Relaxed structures from a DFT study of Al on Si's site next to interstitial K in SiO2 (P3221)

They can include metastable forms and reference structures, such as a clean host or a free molecule. Learned potentials proposed many of the starting structures, and made any amorphous part.

A periodic cell (AlKO96Si47, charge +1, net moment 1 μB), relaxed in HSE06:
145
Lattice="-12.4556 4.3147 0 -2.4911 -12.9442 0 7.4733 4.3147 10.9336" pbc="T T T"
Si -6.244 -10.735 0.046
Si -8.624 -6.414 0.023
Si -1.447 -2.297 0.026
Si -6.148 -2.133 0.006
Si -13.328 -6.129 0.084
Si -11.137 -2.091 0.089
Si -8.591 2.199 0.052
O -4.697 -10.579 0.524
O -2.241 -6.193 0.617
O -0.005 -1.778 0.596
O -7.203 -6.12 0.714
O -9.726 -1.819 0.808
O -4.758 -1.833 0.764
O -9.923 1.851 0.879
O -2.152 -10.971 0.955
O -12.079 -5.793 1.007
O -7.315 2.324 1.008
O -9.686 -6.897 1.141
O -4.734 -6.846 1.146
O -7.236 -2.608 1.093
O -12.219 -2.531 1.198
O -2.356 -2.769 1.252
O -4.712 2.022 1.322
Si -3.603 -10.821 1.695
Si -11.299 2.086 1.665
Si -1.222 -6.557 1.812
Si -6.159 -6.563 1.853
Si -8.602 -2.268 1.87
Si -3.726 -2.244 1.925
Si -11.02 -6.557 1.971
Si -6.135 2.114 2.077
O 0.714 -3.591 2.391
O -1.477 0.725 2.405
O -11.665 -7.927 2.513
O -6.67 -7.894 2.596
O -1.713 -7.877 2.583
O -9.053 -3.592 2.667
O -3.596 -9.642 2.782
O -4.297 -3.459 2.785
O 1.358 -1.065 2.757
O -1.194 -5.33 2.851
O -8.364 -1.049 2.895
O -3.434 -0.977 2.868
O -6.406 0.74 2.88
O -6.056 -5.39 2.957
O -6.107 3.361 3.109
O -10.729 -5.562 3.189
Si -0.21 -4.261 3.537
Si -2.453 0.106 3.54
Si -2.683 -8.609 3.631
Si -10.166 4.29 3.564
Si -7.583 -8.513 3.774
Si -9.982 -4.275 3.793
Si -5.195 -4.322 3.781
Si -7.53 -0.001 3.773
O -1.099 -3.123 4.249
O 1.295 1.051 4.234
O -3.358 1.26 4.197
O -11.072 -3.216 4.316
O -3.648 -7.569 4.399
O -8.545 1.085 4.381
O -8.401 -7.348 4.541
O 0.712 -4.99 4.629
O -6.198 -3.315 4.571
O -1.783 -9.387 4.713
O -1.535 -0.572 4.676
O -9.284 3.567 4.703
O -4.241 -5.041 4.849
O -4.134 3.697 4.842
O -9.062 -4.813 5.018
O -6.775 -0.766 4.986
Si 1.239 -6.315 5.379
Si -1.113 -1.963 5.364
Si 1.218 2.183 5.378
Si -3.644 2.276 5.415
Si -3.736 -6.411 5.522
Si -8.693 2.274 5.461
Si -6.197 -2.106 5.624
Si -8.636 -6.227 5.68
O -9.804 -1.695 6.05
O 2.691 2.372 5.996
O 0.331 -1.823 6.054
O -7.254 2.611 6.115
O -2.298 -6.154 6.179
O -4.76 -1.836 6.261
O -2.297 2.512 6.255
O -4.799 1.659 6.362
O 0.203 -6.786 6.528
O -7.274 -5.94 6.506
O -2.182 -2.334 6.504
O 2.772 -2.514 6.645
O 0.206 1.746 6.552
O -4.78 -6.821 6.684
O -7.286 6.225 6.714
O -7.215 -2.669 6.828
Si 3.643 1.984 7.231
Si -6.137 2.081 7.153
Si -1.2 -6.586 7.276
Al -8.925 -2.368 7.317
Si 1.299 -2.293 7.256
Si -3.562 -2.192 7.284
Si -1.18 2.046 7.315
Si -6.104 -6.429 7.502
O 0.789 -3.665 7.931
O 3.242 0.57 7.892
O -6.684 0.781 7.932
O -1.614 -7.968 7.99
O -3.836 -3.616 7.984
O -1.626 0.696 8.064
O 2.889 -8.028 8.168
O -5.808 3.234 8.219
O -4.096 5.234 8.321
O -1.091 -5.432 8.399
O 1.333 -1.155 8.399
O -3.52 -1.058 8.419
O 3.449 3.123 8.368
O -1.012 3.214 8.407
O -8.191 -1.295 8.491
O -5.804 -5.212 8.56
Si -0.111 -4.355 9.08
Si 2.349 -0.098 9.063
Si -7.425 0.004 9.116
Si -0.039 4.278 9.117
Si -4.676 -4.22 9.197
Si -2.566 0.004 9.169
Si 4.391 4.139 9.166
Si -5.063 4.278 9.174
O -1.004 -3.256 9.843
O 1.501 1.021 9.841
K -7.695 -3.922 9.855
O 3.935 -3.408 9.873
O -3.509 1.076 9.903
O -6.204 5.158 9.899
O -0.935 5.386 9.861
O 1.079 -7.727 10.036
O -5.433 -3.016 9.994
O 0.856 -5.099 10.141
O 3.319 -0.852 10.108
O -6.323 -0.533 10.173
O 5.307 3.259 10.207
O 0.869 3.544 10.223
O -3.776 -5.002 10.252
O -1.657 -0.741 10.265
O -4.161 3.566 10.293
Si 3.787 -2.163 10.907

A periodic cell (AlKO96Si47), relaxed in HSE06:
145
Lattice="-12.4556 4.3147 0 -2.4911 -12.9442 0 7.4733 4.3147 10.9336" pbc="T T T"
Si -6.185 -10.698 0.045
Si -8.599 -6.413 0.05
Al -13.294 -6.005 0.081
Si -11.17 -2.157 0.052
O -4.685 -10.494 0.597
O -2.23 -6.119 0.65
O -12.449 2.488 0.562
O -7.147 -6.114 0.683
O -4.765 -1.819 0.733
O -9.758 -1.858 0.765
O -9.903 1.854 0.865
O -7.293 2.299 0.921
O -11.882 -5.661 0.966
O -2.146 -10.901 1.12
O -2.364 -2.749 1.149
O -7.249 -2.549 1.07
O -9.577 -6.906 1.23
O -4.69 -6.804 1.184
O -12.235 -2.592 1.177
O -4.706 1.924 1.254
Si -11.282 2.082 1.642
Si -3.59 -10.788 1.773
Si -1.216 -6.577 1.817
Si -8.633 -2.267 1.838
Si -6.138 -6.569 1.852
Si -10.978 -6.503 1.949
Si -3.729 -2.284 1.873
Si -6.129 2.063 2
O -11.68 0.72 2.403
O -1.552 0.727 2.398
O -11.672 -7.882 2.454
O -6.645 -7.929 2.549
O -1.773 -7.882 2.569
O -9.046 -3.612 2.62
O -4.276 -3.551 2.677
O 1.342 -1.034 2.696
O -6.436 0.692 2.796
O -3.674 -9.656 2.926
O -1.075 -5.388 2.902
O -3.437 -1.059 2.867
O -8.443 -1.046 2.872
O -6.073 -5.424 2.988
O -6.076 3.306 3.034
O -10.683 -5.6 3.26
Si -2.475 0.051 3.53
Si -10.181 4.339 3.485
Si -0.097 -4.3 3.566
Si -7.561 -8.57 3.714
Si -2.705 -8.6 3.665
Si -5.191 -4.318 3.749
Si -7.555 -0.011 3.725
Si -9.899 -4.314 3.794
O 1.274 1.081 4.178
O -3.406 1.153 4.237
O -0.988 -3.186 4.302
O -8.543 1.113 4.317
O -3.627 -7.53 4.441
O -10.927 -3.234 4.408
O -8.376 -7.414 4.491
O -6.169 -3.274 4.481
O 0.876 -5.012 4.645
O -1.513 -0.628 4.628
O -9.32 3.594 4.632
O -1.758 -9.349 4.736
O -4.236 -5.008 4.845
O -4.124 3.627 4.785
O -6.814 -0.777 4.931
O -8.917 -4.846 4.962
Si 1.2 2.182 5.349
Si 1.317 -6.339 5.445
Si -1.122 -1.994 5.377
Si -3.691 2.21 5.415
Si -8.717 2.308 5.387
Si -3.71 -6.355 5.543
Si -8.569 -6.278 5.621
Si -6.288 -2.134 5.613
O 2.668 2.328 5.99
O -7.29 2.686 6.046
O -2.254 -6.078 6.166
O 0.266 -1.776 6.156
O -9.764 -1.726 6.24
O -4.854 -1.853 6.28
O -4.884 1.63 6.334
O -2.366 2.448 6.292
O -2.27 -2.383 6.419
O 0.223 -6.785 6.537
O -7.219 -6.044 6.465
O 0.163 1.716 6.49
O 2.739 -2.498 6.555
O -7.263 6.218 6.626
O -4.71 -6.788 6.733
O -7.339 -2.63 6.742
Si -6.234 2.059 7.104
Si -3.63 -2.253 7.249
Si 3.69 2.032 7.186
Si -1.187 -6.552 7.273
Si 1.32 -2.258 7.274
Si -1.198 1.996 7.303
Si -8.771 -2.256 7.385
Si -6.08 -6.476 7.516
O -6.906 0.774 7.788
O -3.887 -3.704 7.896
O -1.644 -7.935 7.957
O 0.826 -3.626 7.97
O 3.321 0.681 7.98
O 3.09 -7.914 8.113
O -1.608 0.646 8.07
O -5.859 3.172 8.205
O 3.571 3.297 8.199
O -4.061 5.129 8.263
O -1.037 -5.42 8.407
O -3.486 -1.137 8.399
O 1.452 -1.118 8.406
O -0.981 3.174 8.379
O 3.921 -5.471 8.536
O -5.864 -5.274 8.594
Si 2.037 -8.718 9.068
Si -0.086 -4.325 9.104
Si 2.385 -0.011 9.102
Si -7.604 0.078 9.075
Si -5.068 4.218 9.122
Si -0.056 4.284 9.079
Si -4.725 -4.226 9.167
Si -2.568 -0.058 9.159
O -1.007 -3.239 9.847
O 3.846 -3.179 9.786
O -3.526 1.033 9.85
O 1.446 1.101 9.784
O -6.187 5.15 9.818
O -0.993 5.354 9.818
O 1.245 -7.64 9.948
O -5.419 -3.022 9.927
K -7.674 -3.809 10.103
O -6.502 -0.418 10.088
O 5.383 3.261 10.073
O -3.764 -5.028 10.174
O 0.857 -5.05 10.193
O 3.304 -0.67 10.25
O 0.886 3.612 10.2
O -1.655 -0.75 10.287
O -4.206 3.505 10.27
Si 3.791 -2.05 10.931
Si 6.051 2.01 10.874
Si 1.309 2.237 10.915
Si -1.122 6.511 10.927

A periodic cell (AlKO96Si47, charge +1, net moment 1 μB), relaxed in DD-r2SCAN (41.7% exact exchange):
145
Lattice="-12.2604 4.2471 0 -2.4521 -12.7414 0 7.3562 4.2471 10.7833" pbc="T T T"
Si -6.126 -10.538 0.038
Si -8.474 -6.279 0.021
Si -8.446 2.191 0.025
Si -13.118 -5.975 0.085
Si -10.96 -2.035 0.07
O -4.586 -10.395 0.495
O -12.22 2.495 0.529
O -2.166 -6.054 0.579
O -7.035 -6.026 0.658
O -9.53 -1.798 0.733
O -4.633 -1.799 0.682
O -11.83 -5.681 0.945
O -9.713 1.806 0.914
O -7.127 2.292 0.899
O -2.077 -10.773 1.008
O -7.069 -2.548 1.117
O -9.475 -6.777 1.171
O -4.606 -6.737 1.172
O -2.26 -2.724 1.24
O -11.992 -2.489 1.204
O -4.583 1.945 1.324
Si -11.114 2.029 1.629
Si -3.543 -10.663 1.69
Si -6.049 -6.502 1.82
Si -1.197 -6.473 1.78
Si -8.467 -2.265 1.829
Si -10.838 -6.464 1.939
Si -3.654 -2.249 1.86
Si -6.021 2.04 2.017
O 0.67 -3.576 2.311
O -1.493 0.664 2.325
O -11.51 -7.831 2.42
O -6.593 -7.836 2.502
O -1.729 -7.803 2.481
O -8.948 -3.6 2.562
O -4.25 -3.508 2.613
O 1.304 -1.086 2.745
O -3.584 -9.54 2.816
O -6.356 0.663 2.762
O -1.189 -5.305 2.869
O -8.302 -1.094 2.905
O -3.416 -1.037 2.872
O -5.999 -5.385 2.97
O -6.031 3.245 3.077
O -10.615 -5.506 3.186
Si -0.227 -4.196 3.489
Si -2.453 0.086 3.478
Si -10.036 4.231 3.498
Si -2.671 -8.466 3.584
Si -7.492 -8.4 3.703
Si -5.126 -4.272 3.683
Si -9.856 -4.214 3.729
Si -7.47 -0.001 3.698
O 1.248 1.085 4.122
O -3.355 1.251 4.088
O -10.905 -3.122 4.229
O -1.101 -3.038 4.156
O -3.606 -7.389 4.309
O -8.45 1.116 4.261
O -8.298 -7.219 4.426
O -6.098 -3.196 4.392
O 0.704 -4.857 4.601
O -1.543 -0.527 4.64
O -1.764 -9.184 4.685
O -9.158 3.565 4.659
O -4.181 -4.894 4.802
O -4.094 3.656 4.795
O -8.929 -4.711 4.946
O -6.699 -0.698 4.934
Si 1.257 -6.179 5.307
Si -1.088 -1.912 5.287
Si -3.581 2.24 5.324
Si 1.215 2.177 5.291
Si -3.648 -6.257 5.443
Si -8.555 2.267 5.372
Si -6.056 -2.032 5.457
Si -8.489 -6.119 5.58
O 0.355 -1.781 5.945
O -9.577 -1.654 5.929
O 2.694 2.333 5.865
O -2.192 -6.027 6.041
O -7.104 2.556 5.986
O -4.661 -1.785 6.139
O -2.209 2.458 6.102
O -7.108 -5.84 6.348
O -4.682 1.608 6.299
O -2.116 -2.314 6.439
O 0.272 -6.653 6.486
O 0.256 1.713 6.483
O -4.635 -6.663 6.636
O 2.756 -2.472 6.563
O -7.134 6.122 6.638
O -7.061 -2.714 6.656
Si -6.042 1.992 7.049
Si 3.599 1.931 7.115
Si -1.156 -6.487 7.169
Si 1.286 -2.273 7.152
Si -3.5 -2.182 7.182
Si -1.146 1.987 7.197
Al -8.791 -2.305 7.254
Si -5.998 -6.333 7.39
O -1.608 -7.873 7.822
O -3.839 -3.603 7.823
O 0.754 -3.641 7.787
O 3.173 0.528 7.751
O -6.62 0.692 7.767
O -1.623 0.641 7.904
O 2.85 -7.96 7.984
O -5.747 3.107 8.147
O -4.05 5.097 8.12
O -1.097 -5.38 8.326
O 1.298 -1.173 8.314
O -3.476 -1.094 8.342
O 3.367 3.044 8.253
O -1.018 3.127 8.306
O -5.778 -5.15 8.487
O -8.102 -1.32 8.457
Si 2.277 -0.077 8.939
Si -0.139 -4.272 8.959
Si -7.377 -0.009 8.986
Si -2.549 0.008 9.038
Si 4.306 4.075 9.007
Si -5.007 4.199 9.022
Si -0.07 4.225 8.967
Si -4.659 -4.136 9.069
O 1.416 1.069 9.635
O -0.961 5.364 9.641
O 3.84 -3.26 9.68
O -1.029 -3.144 9.657
O -3.491 1.104 9.706
O -6.133 5.116 9.688
O 1.07 -7.539 9.824
K -7.639 -3.767 9.78
O -5.388 -2.9 9.807
O 3.221 -0.748 10.043
O 0.809 -4.953 10.06
O -3.764 -4.864 10.146
O -6.278 -0.447 10.086
O 5.196 3.237 10.081
O 0.818 3.556 10.115
O -1.649 -0.668 10.17
O -4.119 3.561 10.179
Si 3.738 -2.076 10.757
Si 5.948 2.003 10.778
Si 1.307 2.187 10.77

A periodic cell (AlKO96Si47), relaxed in DD-r2SCAN (41.7% exact exchange):
145
Lattice="-12.2604 4.2471 0 -2.4521 -12.7414 0 7.3562 4.2471 10.7833" pbc="T T T"
Si -8.446 2.181 0.001
Si -6.071 -10.502 0.055
Si -8.456 -6.288 0.057
Al -13.082 -5.889 0.098
Si -10.982 -2.096 0.051
O -12.213 2.47 0.519
O -4.565 -10.327 0.564
O -2.168 -6.022 0.599
O -6.997 -6.021 0.655
O -9.556 -1.834 0.718
O -4.641 -1.79 0.67
O -11.649 -5.561 0.925
O -9.698 1.821 0.92
O -7.11 2.255 0.856
O -7.081 -2.513 1.109
O -2.072 -10.748 1.166
O -4.582 -6.705 1.207
O -2.276 -2.691 1.175
O -12.011 -2.535 1.191
O -9.388 -6.798 1.251
O -4.573 1.888 1.286
Si -11.103 2.035 1.626
Si -3.523 -10.643 1.769
Si -6.035 -6.493 1.841
Si -1.201 -6.489 1.785
Si -8.487 -2.265 1.821
Si -3.666 -2.268 1.843
Si -10.8 -6.418 1.927
Si -6.01 2 1.978
O 0.718 -3.575 2.332
O -1.56 0.674 2.343
O -11.519 -7.786 2.384
O -6.564 -7.848 2.497
O -1.771 -7.799 2.49
O -8.934 -3.614 2.548
O -4.247 -3.543 2.582
O 1.289 -1.057 2.715
O -6.359 0.628 2.723
O -3.643 -9.544 2.931
O -1.112 -5.334 2.893
O -8.348 -1.087 2.892
O -3.428 -1.08 2.876
O -6.007 -5.387 2.999
O -6.004 3.21 3.033
O -10.564 -5.542 3.251
Si -10.047 4.275 3.445
Si -0.152 -4.223 3.513
Si -2.485 0.056 3.489
Si -2.688 -8.459 3.619
Si -7.477 -8.435 3.677
Si -9.792 -4.247 3.741
Si -5.14 -4.248 3.697
Si -7.467 -0.019 3.683
O 1.229 1.102 4.104
O -3.408 1.185 4.13
O -1.028 -3.077 4.191
O -8.436 1.131 4.222
O -3.59 -7.36 4.348
O -10.801 -3.137 4.297
O -8.286 -7.26 4.403
O -6.103 -3.176 4.382
O 0.801 -4.884 4.622
O -1.55 -0.562 4.629
O -9.178 3.585 4.607
O -1.749 -9.16 4.711
O -4.185 -4.873 4.814
O -4.098 3.613 4.782
O -8.831 -4.73 4.93
O -6.727 -0.718 4.913
Si -1.106 -1.935 5.306
Si -3.624 2.196 5.345
Si 1.201 2.176 5.283
Si -8.569 2.292 5.317
Si 1.289 -6.211 5.365
Si -3.637 -6.219 5.47
Si -6.182 -2.078 5.543
Si -8.435 -6.151 5.551
O 2.68 2.303 5.865
O -7.131 2.621 5.944
O 0.308 -1.75 6.017
O -2.174 -5.971 6.054
O -9.573 -1.688 6.098
O -2.261 2.405 6.144
O -4.735 -1.825 6.16
O -7.06 -5.923 6.328
O -4.75 1.592 6.308
O -2.178 -2.361 6.396
O 0.264 -6.681 6.497
O 2.733 -2.457 6.499
O 0.229 1.697 6.46
O -7.109 6.124 6.597
O -4.591 -6.669 6.674
O -7.192 -2.591 6.684
Si -6.126 1.983 7.024
Si 3.636 1.976 7.091
Si -1.161 -6.471 7.183
Si -3.561 -2.244 7.161
Si 1.301 -2.245 7.168
Si -1.162 1.941 7.205
Si -8.642 -2.238 7.267
Si -5.979 -6.385 7.41
O -6.813 0.697 7.662
O -1.648 -7.854 7.814
O -3.857 -3.691 7.767
O 0.78 -3.61 7.82
O 3.233 0.62 7.831
O 2.994 -7.821 7.945
O -1.61 0.591 7.92
O 3.463 3.198 8.127
O -4.038 5.008 8.083
O -5.808 3.059 8.16
O -1.045 -5.382 8.346
O -3.453 -1.165 8.333
O 1.383 -1.14 8.322
O -1.006 3.086 8.31
O 3.812 -5.419 8.443
O -5.801 -5.225 8.521
Si 1.963 -8.581 8.939
Si -0.113 -4.255 8.986
Si -2.552 -0.058 9.041
Si 2.303 -0.014 8.976
Si -7.534 0.07 8.956
Si -5.017 4.148 8.999
Si -0.093 4.218 8.958
Si -4.68 -4.159 9.052
O 3.737 -3.09 9.612
O 1.381 1.124 9.609
O -1.016 5.318 9.641
O -1.019 -3.143 9.679
O -3.498 1.055 9.681
O -6.116 5.102 9.658
O 1.202 -7.47 9.781
O -5.362 -2.935 9.76
K -7.611 -3.654 9.94
O -6.468 -0.385 10.006
O 5.274 3.246 9.964
O -3.727 -4.9 10.088
O 0.826 -4.917 10.103
O 3.206 -0.622 10.147
O 0.831 3.597 10.106
O -1.64 -0.689 10.19
O -4.144 3.502 10.162
Si 5.967 2.007 10.727
Si 3.725 -1.999 10.78
Si 1.294 2.222 10.765

A periodic cell (AlKO96Si47, charge +1, net moment 1 μB), relaxed in r2SCAN:
145
Lattice="-12.2978 4.2601 0 -2.4596 -12.7802 0 7.3787 4.2601 10.8319" pbc="T T T"
Si -6.141 -10.555 0.032
Si -8.497 -6.274 0.017
Si -1.417 -2.234 0.006
Si -8.466 2.203 0.026
Si -13.151 -6.001 0.079
Si -10.986 -2.022 0.061
O -4.574 -10.417 0.464
O -12.243 2.509 0.533
O -2.152 -6.054 0.565
O -7.035 -6.017 0.644
O -9.534 -1.785 0.712
O -4.636 -1.803 0.668
O -11.846 -5.68 0.928
O -7.105 2.292 0.863
O -2.065 -10.837 1.02
O -9.716 1.81 0.959
O -7.075 -2.579 1.148
O -9.48 -6.797 1.195
O -4.604 -6.756 1.206
O -12.005 -2.504 1.217
O -2.258 -2.75 1.265
O -4.558 1.933 1.35
Si -3.551 -10.714 1.693
Si -11.144 2.025 1.655
Si -6.075 -6.521 1.838
Si -1.19 -6.502 1.786
Si -8.498 -2.287 1.842
Si -10.871 -6.492 1.944
Si -3.675 -2.27 1.873
Si -6.025 2.017 2.021
O 0.672 -3.618 2.32
O -1.516 0.637 2.316
O -11.553 -7.882 2.396
O -6.628 -7.887 2.484
O -1.728 -7.864 2.454
O -9.004 -3.649 2.541
O -4.286 -3.553 2.605
O -6.373 0.615 2.742
O -3.608 -9.592 2.842
O 1.281 -1.104 2.797
O -1.212 -5.344 2.909
O -3.456 -1.059 2.911
O -6.054 -5.421 3.025
O -8.357 -1.128 2.954
O -6.065 3.221 3.105
O -10.692 -5.542 3.224
Si -0.244 -4.211 3.518
Si -2.482 0.083 3.499
Si -10.069 4.246 3.517
Si -2.68 -8.494 3.591
Si -7.531 -8.434 3.712
Si -5.168 -4.281 3.721
Si -9.912 -4.233 3.743
Si -7.49 -0.02 3.725
O 1.247 1.113 4.126
O -3.395 1.268 4.092
O -10.965 -3.117 4.234
O -1.136 -3.032 4.16
O -3.626 -7.388 4.289
O -8.481 1.132 4.254
O -8.362 -7.239 4.416
O -6.141 -3.172 4.403
O -1.765 -9.18 4.728
O 0.686 -4.847 4.665
O -1.554 -0.5 4.684
O -9.171 3.606 4.698
O -4.106 3.697 4.833
O -4.202 -4.883 4.855
O -8.974 -4.713 4.978
O -6.709 -0.676 4.986
Si 1.258 -6.193 5.344
Si -1.082 -1.906 5.314
Si 1.238 2.203 5.32
Si -3.575 2.265 5.349
Si -8.564 2.279 5.39
Si -3.647 -6.271 5.461
Si -8.51 -6.138 5.596
Si -6.107 -2.044 5.559
O 0.397 -1.775 5.935
O -9.588 -1.646 5.942
O 2.741 2.363 5.874
O -2.17 -6.035 6.044
O -7.091 2.572 5.993
O -4.623 -1.787 6.11
O -2.165 2.488 6.087
O -7.095 -5.861 6.331
O -4.649 1.625 6.375
O 0.294 -6.698 6.549
O -2.07 -2.323 6.514
O 0.3 1.715 6.541
O 2.799 -2.49 6.608
O -4.616 -6.725 6.672
O -7.124 6.126 6.696
O -7.047 -2.672 6.751
Si -6.048 1.994 7.085
Si -1.159 -6.517 7.209
Al -8.737 -2.364 7.22
Si 1.302 -2.288 7.174
Si -3.502 -2.196 7.204
Si 3.624 1.935 7.15
Si -1.136 1.984 7.222
Si -6.004 -6.378 7.404
O -1.632 -7.922 7.844
O 0.754 -3.674 7.796
O -3.838 -3.645 7.828
O 3.181 0.512 7.77
O -6.641 0.66 7.775
O -1.638 0.611 7.896
O 2.87 -7.996 8.005
O -4.078 5.067 8.105
O -5.817 3.086 8.24
O 3.367 3.045 8.308
O -1.12 -5.409 8.387
O 1.286 -1.192 8.363
O -3.516 -1.113 8.395
O -1.05 3.109 8.372
O -5.79 -5.205 8.534
O -8.197 -1.303 8.514
Si -0.15 -4.276 8.997
Si 2.266 -0.069 8.975
Si -7.404 0.017 9.03
Si 4.315 4.102 9.045
Si -0.096 4.235 9.014
Si -4.665 -4.16 9.093
Si -2.572 0.013 9.064
Si -5.045 4.217 9.065
O 3.832 -3.238 9.707
O -1.051 -3.123 9.676
O -3.52 1.142 9.71
O 1.38 1.091 9.653
O -6.178 5.169 9.706
O -1.011 5.389 9.664
O 1.042 -7.529 9.833
K -7.644 -3.794 9.79
O -5.4 -2.901 9.82
O 0.809 -4.925 10.131
O 3.218 -0.709 10.115
O -6.31 -0.44 10.138
O -3.763 -4.855 10.209
O -1.662 -0.63 10.23
O 5.196 3.288 10.17
O 0.801 3.594 10.193
O -4.14 3.615 10.251
Si 3.746 -2.054 10.82
Si 1.301 2.2 10.822

A periodic cell (AlKO96Si47), relaxed in r2SCAN:
145
Lattice="-12.2978 4.2601 0 -2.4596 -12.7802 0 7.3787 4.2601 10.8319" pbc="T T T"
Si -11.006 -2.082 0.044
Si -8.466 2.201 0.001
Si -6.084 -10.519 0.056
Si -8.477 -6.29 0.055
Al -13.125 -5.902 0.102
O -12.222 2.49 0.512
O -4.555 -10.349 0.551
O -6.996 -6.028 0.641
O -2.157 -6.026 0.58
O -9.554 -1.826 0.693
O -4.631 -1.786 0.652
O -7.088 2.278 0.813
O -11.666 -5.568 0.91
O -9.692 1.813 0.969
O -7.075 -2.535 1.147
O -2.059 -10.808 1.195
O -4.575 -6.74 1.231
O -2.255 -2.704 1.208
O -12.023 -2.539 1.209
O -9.396 -6.826 1.271
O -4.554 1.874 1.314
Si -11.127 2.029 1.646
Si -3.531 -10.693 1.786
Si -1.201 -6.516 1.787
Si -8.512 -2.289 1.831
Si -6.05 -6.527 1.85
Si -10.834 -6.448 1.93
Si -3.676 -2.289 1.852
Si -6.021 1.991 1.978
O -11.582 0.641 2.328
O -1.584 0.644 2.339
O -11.559 -7.838 2.367
O -6.59 -7.906 2.487
O -1.772 -7.857 2.468
O -8.982 -3.663 2.529
O -4.268 -3.597 2.556
O -6.395 0.593 2.694
O 1.274 -1.083 2.769
O -1.143 -5.371 2.93
O -8.408 -1.121 2.941
O -3.473 -1.109 2.927
O -3.669 -9.595 2.968
O -6.048 -5.431 3.041
O -6.042 3.194 3.063
O -10.634 -5.579 3.284
Si -0.173 -4.236 3.532
Si -2.519 0.051 3.513
Si -10.079 4.287 3.469
Si -2.697 -8.487 3.63
Si -7.514 -8.467 3.692
Si -5.165 -4.266 3.711
Si -7.505 -0.024 3.697
Si -9.85 -4.264 3.752
O 1.223 1.122 4.114
O -3.456 1.202 4.133
O -1.063 -3.065 4.184
O -8.481 1.148 4.22
O -3.611 -7.362 4.338
O -10.869 -3.132 4.289
O -8.344 -7.274 4.397
O -6.137 -3.166 4.374
O 0.787 -4.87 4.674
O -1.573 -0.535 4.684
O -9.19 3.627 4.654
O -1.745 -9.158 4.753
O -4.118 3.65 4.83
O -4.194 -4.859 4.854
O -6.739 -0.689 4.95
O -8.88 -4.724 4.964
Si -1.102 -1.931 5.332
Si 1.225 2.198 5.312
Si -8.58 2.305 5.345
Si 1.293 -6.222 5.39
Si -3.623 2.216 5.375
Si -3.635 -6.229 5.49
Si -8.46 -6.163 5.568
Si -6.185 -2.071 5.561
O 2.73 2.327 5.868
O 0.345 -1.747 6.008
O -7.116 2.624 5.958
O -2.15 -5.981 6.061
O -9.574 -1.685 6.093
O -2.219 2.43 6.13
O -4.712 -1.821 6.156
O -7.05 -5.923 6.31
O -4.718 1.593 6.387
O -2.139 -2.387 6.464
O 0.277 1.702 6.522
O 0.295 -6.715 6.558
O 2.773 -2.472 6.553
O -4.577 -6.706 6.714
O -7.183 -2.601 6.729
O -7.099 6.132 6.66
Si -6.131 1.971 7.07
Si 3.659 1.973 7.127
Si -1.157 -6.501 7.222
Si -3.558 -2.262 7.196
Si 1.313 -2.259 7.197
Si -1.15 1.942 7.234
Si -8.66 -2.25 7.289
Si -5.993 -6.416 7.425
O -6.827 0.658 7.68
O -1.659 -7.905 7.835
O -3.873 -3.73 7.781
O 0.779 -3.646 7.833
O 3.238 0.595 7.848
O -1.617 0.567 7.922
O 3.004 -7.869 7.953
O -4.068 4.993 8.068
O -5.865 3.041 8.244
O 3.45 3.193 8.183
O -1.069 -5.414 8.411
O -3.481 -1.183 8.391
O 1.358 -1.155 8.376
O -1.037 3.08 8.373
O 3.8 -5.448 8.495
O -5.839 -5.259 8.567
Si 1.958 -8.602 8.977
Si -0.125 -4.262 9.028
Si 2.291 -0.011 9.016
Si -7.571 0.07 8.999
Si -5.047 4.164 9.039
Si -0.112 4.233 9.003
Si -4.711 -4.17 9.085
Si -2.566 -0.051 9.076
O 3.722 -3.076 9.627
O 1.357 1.148 9.631
O -1.046 -3.125 9.696
O -3.527 1.085 9.694
O -6.154 5.143 9.682
O -1.052 5.357 9.659
O 1.183 -7.461 9.794
O -5.399 -2.918 9.768
K -7.649 -3.642 9.975
O 5.277 3.284 10.041
O -6.51 -0.36 10.086
O -3.754 -4.882 10.16
O 0.823 -4.893 10.179
O 3.201 -0.595 10.217
O -4.149 3.556 10.225
O 0.815 3.636 10.185
O -1.642 -0.652 10.254
Si 3.735 -1.994 10.826
Si 5.994 2.028 10.784
Si 1.298 2.238 10.819
